Crystal & Case & Method & Angle between the a and c axes of the monoclinic cell (β) [deg] & Volume per cation site [Å3] \\
\hline
monoclinic (P21/c) Hf0.75Zr0.25O2 with Ti on 6.25% of the cation sites & stress-free, one quasi-random Hf23Zr7Ti2O64 cell & r²SCAN+rVV10 & 99.3 & 34.12 \\
Ba-Nb co-doped m-HfO$_2$ (P21/c), 6.25 cat% Ba and 12.5 cat% Nb & unstressed, disorder represented by a single Hf$_{26}$Nb$_4$Ba$_2$O$_{64}$ quasirandom cell & r²SCAN+rVV10 & 98.4 & 35.04 \\